Computed values

MACE-MPA-0 (machine-learned potential) gives bismuth oxytelluride (space group I4/mmm) (under biaxial strain of -1.6% in the (110) plane) (remark: without LO-TO splitting) a maximum zone-center phonon frequency (no LO-TO splitting) of 419 cm^-1.

MACE-MPA-0 (machine-learned potential) gives SnPd2Ba (space group R-3m) (in the BaRh2Sn lattice) (remark: without LO-TO splitting) a maximum zone-center phonon frequency (no LO-TO splitting) of 173 cm^-1.

HSE06 predicts that Cd4MgO5 (space group I-4) (-2.25% strain along the [001] axis, no transverse cell relaxation) (remark: without LO-TO splitting) has a maximum zone-center phonon frequency (no LO-TO splitting) of 530 cm^-1.

HSE06 gives Nb4Se3S (space group P-6m2) (15 GPa) (remark: without LO-TO splitting) a maximum zone-center phonon frequency (no LO-TO splitting) of 421 cm^-1.

rVV10 predicts that Sn2CuO2Cl2 (space group C2/m) (remark: without LO-TO splitting) has a maximum zone-center phonon frequency (no LO-TO splitting) of 487 cm^-1.

PBEsol gives strontium aluminum niobate (space group I4/m) (under uniaxial strain of -2.4% in the [110] direction) (remark: without LO-TO splitting) a maximum zone-center phonon frequency (no LO-TO splitting) of 850 cm^-1.

PBEsol predicts that Pb2SnGeP4 (space group I-4) (remark: without LO-TO splitting) has a maximum zone-center phonon frequency (no LO-TO splitting) of 351 cm^-1.

HSE06+D3 predicts that LaHTeSe (space group Pm) (remark: without LO-TO splitting) has a maximum zone-center phonon frequency (no LO-TO splitting) of 2378 cm^-1.

SevenNet-l3i5 (machine-learned potential) gives InRu2Y3 (space group P4/mmm) (under biaxial strain of -2% in the (110) plane) (remark: without LO-TO splitting) a maximum zone-center phonon frequency (no LO-TO splitting) of 187 cm^-1.

SevenNet-l3i5 (machine-learned potential) gives Mo2TaSiC4 (space group P3m1) (remark: doubtful: it relaxed to a cell whose proportions differ from the given one's by over 8%; without LO-TO splitting) a maximum zone-center phonon frequency (no LO-TO splitting) of 806 cm^-1.

SevenNet-0 (machine-learned potential) gives cobalt distannide (space group I4/mcm) (remark: without LO-TO splitting) a maximum zone-center phonon frequency (no LO-TO splitting) of 212 cm^-1.

HSE06 predicts that Cd2MgS2Te (space group P3m1) (1.5 GPa) (remark: without LO-TO splitting) has a maximum zone-center phonon frequency (no LO-TO splitting) of 313 cm^-1.

r2SCAN+rVV10 gives WNbSe2Te2 (space group P-6m2) (remark: without LO-TO splitting) a maximum zone-center phonon frequency (no LO-TO splitting) of 289 cm^-1.

PET-OMAD-S (machine-learned potential) gives V4NbSc (space group F-43m) (remark: without LO-TO splitting) a maximum zone-center phonon frequency (no LO-TO splitting) of 307 cm^-1.

SevenNet-0 (machine-learned potential) predicts that MgZrPbO5 (space group P-1) (remark: without LO-TO splitting) has a maximum zone-center phonon frequency (no LO-TO splitting) of 639 cm^-1.

PBEsol predicts that Ni2YSi2 (space group I4/mmm) (remark: without LO-TO splitting) has a maximum zone-center phonon frequency (no LO-TO splitting) of 402 cm^-1.

HSE06 gives GaPtSrBa (space group R3m) (remark: without LO-TO splitting) a maximum zone-center phonon frequency (no LO-TO splitting) of 175 cm^-1.

PBEsol predicts that Al2InPAs2 (space group I-4m2) (1 GPa) (remark: without LO-TO splitting) has a maximum zone-center phonon frequency (no LO-TO splitting) of 402 cm^-1.

SevenNet-0 (machine-learned potential) gives CaCu2SiS4 (space group I-42m) (remark: without LO-TO splitting) a maximum zone-center phonon frequency (no LO-TO splitting) of 467 cm^-1.

r2SCAN gives Zn4SeSPo2 (space group I-4) (+2% uniaxial strain along [110]) (remark: without LO-TO splitting) a maximum zone-center phonon frequency (no LO-TO splitting) of 275 cm^-1.

PET-OMAD-S (machine-learned potential) predicts that SnPt2La (space group R-3m) (remark: without LO-TO splitting) has a maximum zone-center phonon frequency (no LO-TO splitting) of 179 cm^-1.

vdW-DF2 predicts that Cs3SO4Cl (space group P-43m) (remark: without LO-TO splitting) has a maximum zone-center phonon frequency (no LO-TO splitting) of 896 cm^-1.

HSE06+D3(BJ) predicts that SnPt2S2Se4 (space group C2/m) (remark: without LO-TO splitting) has a maximum zone-center phonon frequency (no LO-TO splitting) of 319 cm^-1.

PBEsol gives Ga4HgSb4Te (space group R3m) (under uniaxial strain of -2% in the [11-20] direction) (remark: without LO-TO splitting) a maximum zone-center phonon frequency (no LO-TO splitting) of 219 cm^-1.